Calculated properties

[HSE06 on r²SCAN geometries] amorphous Ga-Zn mixed oxide with a molar Ga-to-Zn ratio of 2:1, Zn atom (bonded to 4 O; 3.72 Å from the defect) at an O vacancy (charge 0; the missing O was bonded to 2 Ga and 1 Zn; nearest metals Ga at 1.5 Å, Ga at 1.7 Å, Zn at 2.6 Å, Zn at 3.2 Å and Ga at 3.6 Å) (remark: such values missed their lab check; a learned potential made the glass; the sign means little, as η is near 1): C_Q(⁶⁷Zn) = -13.5 MHz
[PBEsol + non-self-consistent spin-orbit coupling on rescaled r²SCAN geometries] PdSi (Pnma, no. 62), unsupported nanowire of diameter 0.73 nm with its axis along [100], made, longitudinal transport at 300 K, one 16-atom Pd₈Si₈ unit per period (remark: not checked against measurements; partly reconstructed from the ideal cut): Sharvin conductance = 3.59 G₀, G_ballistic/A = 0.664 ×10¹⁵ S/m², (G_bal/A)/(G_bal/A)_bulk = 1.11, conductivity relative to bulk at the same constant relaxation time = 0.515
[PBEsol + harmonic transition-state theory on rescaled r²SCAN geometries and vibrations] NiSi2 (Fm-3m), F migration by the interstitial mechanism (remark: not checked against measurements; most of the impurity would be trapped at vacancies, so a measured diffusivity would be lower): log₁₀[D(100 °C)/(m² s⁻¹)] = -21.3, log₁₀[D(400 °C)/(m² s⁻¹)] = -14.6, log₁₀[D(800 °C)/(m² s⁻¹)] = -11.5, diffusion activation energy Q (from the slope of the Arrhenius plot at 400 °C) = 1.12 eV, log10 of the diffusion pre-exponential factor D0 (m²/s) at 400 °C = -6.2
[r²SCAN with HSE06 band edges] rhombohedral BaTiO₃ (R3m, no. 160), substitutional K on the Ti site (remark: the host's gap is unsure; the carriers probably lie mostly on the host's atoms): (3-/-) transition level above the valence band = 1.24 eV, (3-/-) transition level below the conduction band = 2.72 eV
[rev-vdW-DF2] Mg_Mo defect at a depth of 4.6 Å in Mo/Si-terminated tetragonal MoSi₂(110) (remark: this method missed its lab check on pure metals): E_sub (Mg replacing Mo, solid Mg and Mo as references) = 3.05 eV
[GGA-PBEsol] rock salt GaN with Ca on 4.17% of the cation sites and Ge on 4.17% of the cation sites, stress-free, one quasi-random Ga44Ca2Ge2N48 cell (remark: not checked against measurements): a-axis length = 4.248 angstrom
[ωB97M-V/SMD//B3LYP-D4 with no outer waters] aqueous [Ag(C3H3N2)2]⁻, linear, singlet, ligand bound by 2 ring N; ligand, in any protonation state: pyrazole: WBI(Ag–N_ring) = 0.32
[LAK on r²SCAN geometries] amorphous Ga-Zn mixed oxide with a molar Ga-to-Zn ratio of 5:1, O atom (bonded to 2 Ga and 1 Zn; 3.92 Å from the defect) at an O vacancy (charge +2; the missing O was bonded to 3 Ga; nearest metals Ga at 2.2 Å, Ga at 2.5 Å, Ga at 2.6 Å, Ga at 3.1 Å and Zn at 3.1 Å) (remark: such values missed their lab check; a learned potential made the glass; the sign means little, as η is near 1): NQCC C_Q for ¹⁷O = 3.67 MHz
[LAK on r²SCAN geometries] amorphous In-Zn mixed oxide with a molar In-to-Zn ratio of 1:2, Zn atom (bonded to 4 O; 3.78 Å from the defect) at an O vacancy holding one H (charge -1; as H on metal; the missing O was bonded to 3 In and 2 Zn; nearest metals In at 1.8 Å, Zn at 2.1 Å, In at 2.3 Å, In at 2.8 Å and Zn at 2.9 Å) (remark: such values missed their lab check; a learned potential made the glass; it may ionize in a larger cell; metals trap two of the electrons, and in HSE06 such forms are almost never as stable as charge +1): C_Q(⁶⁷Zn) = 36.8 MHz
[rev-vdW-DF2 on r²SCAN+rVV10 geometries] lone Cd atom on a substrate-free pristine 1T-PtS₂ single layer (remark: the same calculation in r2SCAN+rVV10 missed its lab check; may not be converged; the highest hop lies on one face, not in the crossing): energy of the transition state for crossing the sheet, with the free atom as zero = 2.82 eV
[HSE06] bixbyite In₂O₃ (Ia3̄, no. 206), substitutional W on the In site adjacent to an In vacancy, charge +1, spin 1/2, on the In site with 6 O at a mean 2.18 Å and the In site with 6 O at a mean 2.19 Å, about C1 symmetry, nucleus: W with 6 O at 1.78 to 2.15 Å, part of the defect, 5.44 Å from the atom with the most spin (remark: transition-metal guests' couplings missed their lab check; this charge is never the stable one; the PAW potential made test molecules' isotropic parts too large; the isotropic part lacks core polarization; in a test radical the isotropic part was over 25% off the all-electron value): ¹⁸³W hyperfine tensor principal value of smallest magnitude = 0.03 MHz, ¹⁸³W hyperfine tensor principal value of intermediate magnitude = -0.03 MHz, ¹⁸³W hyperfine coupling Azz (principal component with the largest absolute value) = -0.03 MHz
[ωB97M-V/SMD//B3LYP-D4] second intermediate in the aqueous cleavage of the Si-N bond of Si(NH2)(OH)2-NH2 (a cluster model of silicon nitride) by two HF, 3 further explicit waters, etchant at 1 mol/L, its parts already together, associative path; at this point: adduct: WBI(Si–N_leaving) = 0.45, IAO charge on the central Si atom = 1.90 e, q_IAO(leaving N) = -0.76 e, Wiberg bond order (WBO) of the new silicon–fluorine bond = 0.57
[DD-PBE0 on HSE06 geometries] wurtzite AlN (P6₃mc, no. 186), substitutional Sc on the Al site adjacent to substitutional Ti on the Al site, charge 0, spin 1/2, about Cs symmetry, nucleus: Al with 4 N at 1.88 to 1.91 Å, 3.02 Å from the atom with the most spin: N↑ − N↓ in the atom's Voronoi cell = 0.007 electrons
[ωB97M-V/C-PCM//B3LYP-D4] silicon–oxygen bond rupture by F⁻ in water for the SiF₃–OTi(OH)₃ cluster representing titanium silicate, extra explicit waters: 3, etchant: 1 M, mechanism: associative (remark: this method missed its lab check; includes the metal's uptake of water; the metal may hold too few waters; forms with a further bridge, which can be much lower, were left out): ΔG(INT3, adduct) vs. separated reactants at 25 °C = -26.2 kJ mol⁻¹, free energy of the Si–O bond-breaking transition state TS4 relative to the isolated reactants at 25 °C = 18.6 kJ mol⁻¹, Gibbs free energy of the product complex relative to the separated reactants at 25 °C = -14.2 kJ mol⁻¹
[r²SCAN] W-doped MgZnO₂ (Pmc2₁), 12.5% W_Zn, 2.6×10²¹ cm⁻³, ordered alloy, periodic neutral dopants, undoped r2SCAN lattice, site symmetry m, no SOC (remark: not checked against measurements; the host is distorted throughout the cell; another form is close in energy, and other methods may prefer it; the valence band edge is ill-defined): calculated band center of the majority-spin W d states within the gap relative to E_VBM = 2.68 eV, calculated minimum energy of the spin-majority W d level in the band gap, measured from the valence band maximum = 2.55 eV, calculated top of the majority-spin W d level in the gap above the valence band edge = 2.80 eV, filling of the majority-spin tungsten d level in the gap = 100 %, W character of the majority spin in-gap W d level = 73 %
[r²SCAN] HfZrO₄ (P2₁, no. 4), K interstitial, chemically ordered alloy: Bader charge on K for defect charge state q = +1 = 0.71 e